formula & symmetry & system & functional & result \\
\hline
Ag$_9$Zn$_2$Ga & P4/mmm & Cd substituting for Zn, 1 of 4 replaced & GGA-PBEsol & N(E) within ~0.4 eV of E$_F$ 0.292 states/eV per atom \\
Mg$_2$ZnO$_3$ & Cmc2$_1$ & (110) slab, slab thickness = 9.8 Å & HSEsol & computed direct band gap 4.101 eV \\